First-principles data

## InGaAlP<sub>3</sub> [P3m1], at the lattice parameters of InGaAlAs<sub>3</sub>
rSCAN results
calculated E<sub>gap</sub>: 1.01 eV